First-principles data

| Crystal | Method | Remark | Energy penalty for substitutional occupancy by N relative to its most stable state there [eV] | Relative energy of interstitial N, referenced to the most stable N state there [eV] |
|---|---|---|---|---|
| boundary diffusion of N in hcp Ru along the (112̄4)[11̄00] symmetric tilt boundary | RPBE | the same calculation in r2SCAN missed its lab check | 0.92 | 0.00 |